Simulation summary

Calculations on a two-dimensional structure of Zr2VSe6 with r2SCAN+D3(BJ)-ATM yield a DOS within ~0.4 eV of EF of 0.325 states/eV per atom, a spin polarisation of the electronic states near the Fermi level of 78.07 % and a maximum local spin moment of 1.318 μB.
Calculations on silicon at the indium position in hexagonal Y4InSnC2 [#187] (1 in 4) with r2SCAN yield a DOS within ~0.4 eV of EF of 0.364 states/eV per atom.
With PBEsol, we obtain for a neutral Sn vacancy in La5Sn2O12 [C2/m] (38-atom cell) a DOS within ~0.4 eV of EF of 0.862 states/eV per atom.
With r2SCAN-L, we obtain for tetragonal LaCu2Zn2 [#139] a DOS within ~0.4 eV of EF of 0.656 states/eV per atom.
With PBEsol, we obtain for monoclinic LaAg4Si2 [#10] a DOS within ~0.4 eV of EF of 0.334 states/eV per atom.
Calculations on a neutral copper vacancy in orthorhombic RhCuZn6 [#25] (32-atom cell) with HSE12s yield a DOS within ~0.4 eV of EF of 0.256 states/eV per atom.
With r2SCAN+SOC, we obtain for neutral hydrogen in an interstitial position in monoclinic Ir2Ga [#10] (24-atom cell) a DOS within ~0.4 eV of EF of 0.492 states/eV per atom.
With MS-B86bl, we obtain for germanium at the gallium position in trigonal In2GaAs2Sb [#164] (1 in 4) a DOS within ~0.4 eV of EF of 0.467 states/eV per atom.
Calculations on neutral hydrogen in an interstitial position in rhombohedral Sc4Pt3Ag [#166] (32-atom cell) with HSEsol yield a DOS within ~0.4 eV of EF of 0.465 states/eV per atom.
With r2SCAN+SOC, we obtain for a neutral La interstitial in La3TlC [Pm-3m] (35-atom cell) a DOS within ~0.4 eV of EF of 0.574 states/eV per atom.
Calculations on trigonal LiBa3Nb2O9 [#164] with r2SCAN yield a DOS within ~0.4 eV of EF of 0.654 states/eV per atom.
Calculations on monoclinic Ta17VN9 [#8] with r2SCAN yield a DOS within ~0.4 eV of EF of 0.372 states/eV per atom.
Calculations on a neutral Pt vacancy in RhCo5Pt2 [I4/mmm] (32-atom cell) with GAM yield a DOS within ~0.4 eV of EF of 1.133 states/eV per atom, a spin polarisation of the electronic states near the Fermi level of -71.61 %, a net spin magnetization integrated over the cell of 44.88 μB and a maximum local spin moment of 1.988 μB.
With PBEsol, we obtain for Nb substituting for Co in VCo3 [Pm-3m] (4.17% Nb) a DOS within ~0.4 eV of EF of 1.045 states/eV per atom.
Calculations on the neutral hafnium self-interstitial in tetragonal La2HfRh4Ge3 [#115] (30-atom cell) with r2SCAN+SOC yield a DOS within ~0.4 eV of EF of 0.552 states/eV per atom.
Calculations on monoclinic Mg2Ni10As3P [#5] with PBEsol yield a DOS within ~0.4 eV of EF of 0.608 states/eV per atom, a highest zone-center phonon frequency of the computed cell of 418.2 cm⁻¹ and a ΔE_mix vs. Immm MgNi5P2 and Immm MgNi5As2 of 3.024 meV atom⁻¹.
With WC, we obtain for Pb substituting for Si in FeSi [Pm-3m] (1 in 16) (remark: doubtful: the average over energy may be far from the value at the Fermi level itself, and can even change the other way) a DOS within ~0.4 eV of EF of 0.550 states/eV per atom.
Calculations on tetragonal La2Rh3ZnSi4 [#115] with PBEsol yield a DOS within ~0.4 eV of EF of 0.623 states/eV per atom.
Calculations on a neutral molybdenum vacancy (site 1 of 2) in hexagonal Nb2Mo3N5 [#187] (40-atom cell) with r2SCAN+SOC yield a DOS within ~0.4 eV of EF of 0.362 states/eV per atom.
Calculations on aluminum at the nickel position (site 2 of 2) in monoclinic TiWNi2Si2 [#11] (1 in 8) with r2SCAN yield a DOS within ~0.4 eV of EF of 0.537 states/eV per atom.
With TM, we obtain for tetragonal Fe4Ru8MgInGa2 [#139] a DOS within ~0.4 eV of EF of 0.794 states/eV per atom, a spin polarisation of the electronic states near the Fermi level of 47.59 % and a maximum local spin moment of 2.787 μB.
Calculations on Ag2Cu4Al [R3m] with SG4 yield a DOS within ~0.4 eV of EF of 0.300 states/eV per atom.
Calculations on a neutral Co vacancy in Ti3Co2Ga3 [P31m] (24-atom cell) with PBEsol yield a DOS within ~0.4 eV of EF of 0.655 states/eV per atom.
Calculations on gold at the iridium position in trigonal RuIr2Si2 [#164] (1 in 12) with HSE06 yield a DOS within ~0.4 eV of EF of 0.276 states/eV per atom.